Calculated properties

am-InGaZnO$_4$, O atom (of a hydroxyl; neighbours Ga at 1.85 Å (which has 4 O), Ga at 2.01 Å (6 O); H at 1.006 Å; 1.01 Å from the defect) at interstitial H (charge -1; as a hydroxyl; nearest metals Ga at 2.2 Å, Ga at 2.5 Å, Ga at 2.7 Å, Zn at 2.8 Å and In at 3.0 Å) by HSE06 on r²SCAN geometries (remark: such values missed their lab check; a learned potential made the glass; metals trap two of the electrons, and in HSE06 such forms are almost never as stable as charge +1; includes a lasting rearrangement of the glass) -> nuclear quadrupole coupling constant C_Q of ¹⁷O 5.85 MHz, asymmetry η$_Q$ of the quadrupole coupling tensor 0.18